Calculations on NiZrGe (Pnma) with DFT (r2SCAN) yield a density of states within about 0.4 eV of the Fermi level of 0.431 states/eV per atom.
Calculations on Mg2AlBiO6 (R3) (-0.8% biaxial strain in the (0001) plane) with hybrid DFT (HSE06) yield a calculated band gap of 3.3 eV.
With DFT-LDA, we obtain for VCu3S3Te (R3m) a mean electron mass of 1.47 m_e.
Calculations on NiCu3 (P6_3/mmc) (in the Cu3Al lattice) with LAK yield a density of states within about 0.2 eV of the Fermi level of 0.487 states/eV per atom.
Calculations on Fe2YCaO5 (P4/mmm) with DFT (PBEsol) yield a volume of 11 Å³/atom.
Calculations on barium zirconium oxide (I4/mcm) (+6.75% shear deformation between [100] and [001]) with WC (remark: doubtful) yield a hole mass (harmonic mean over directions) of 2.014 m_e.
With DFT (r2SCAN), we obtain for Mg5Sc3 (I4/mmm) an energy of formation of 0.0 eV/atom.
Calculations on 3R beta-CuCNS with hybrid DFT (HSE06) yield an energy of formation of 0.1 eV/atom.